LDA run on ScGaN2 [P3m1, trigonal], (11-20) biaxial strain, ε∥ = +4.5%, ε⊥ = 0 finished: energy relative to the unstrained cell = 53.33 meV/atom, mean in-plane stress, positive in tension = 13.97 GPa
LDA run on rock-salt LaAs [Fm-3m, cubic], -3.6% equibiaxial strain in (001) finished: energy relative to the unstrained cell = 51.94 meV/atom, mean in-plane stress, positive in tension = -8.926 GPa
GGA-PBE run on Al3NPAs [P3m1, trigonal], (0001) biaxial strain, ε∥ = +2%, ε⊥ = 0 finished: energy relative to the unstrained cell = 8.631 meV/atom, mean in-plane stress, positive in tension = 3.758 GPa
PET-OMat-S (machine-learned potential) run on RhCo4Ni2 [R3m], -1.5% biaxial strain in the (0001) plane finished: energy relative to the unstrained cell = 6.066 meV/atom, mean in-plane stress, positive in tension = -5.891 GPa